Simulation summary

| crystal | space group | system | functional | remark | result |
|---|---|---|---|---|---|
| ordered Mg₀.₇₅Cd₀.₂₅Te | P-43m, #215 | Pd-for-Mg substitution (Pd_Mg), chemically ordered alloy | r2SCAN+rVV10 | - | Bader charge of the Pd atom (defect charge -1) -0.08 e; Bader charge of the Pd atom (defect charge -2) -0.30 e |
| reaction Hf(MeCp)(NH)* + H* → Hf(NH)* + MeCpH* on Hf/N-terminated HfN(100) | - | MeCpH: 1-methylcyclopentadiene | optB88-vdW//rev-vdW-DF2 | this method puts whole depositions too far uphill | reaction energy (each species adsorbed separately) 1.67 eV |